DFT results

FeCu5Pt2 (I4/mmm); r2SCAN+rVV10 (remark: not the ground state; doubtful: it includes the strain energy of another functional's geometry); mixing energy relative to Fe3Pt and Cu3Pt in the Pm-3m structure 23.83 meV/atom
FeCu2Pt (P4/mmm); r2SCAN+rVV10 (remark: doubtful: it includes the strain energy of another functional's geometry); mixing energy relative to Fe3Pt and Cu3Pt in the Pm-3m structure 54.11 meV/atom